Simulation summary

crystal, space group, case, theory, surface formation energy [J/m²]
(112̄0)-oriented Zr₂GaC surface, #166, 4.9 Å slab, PET-OMAD-S (machine-learned potential), 2.28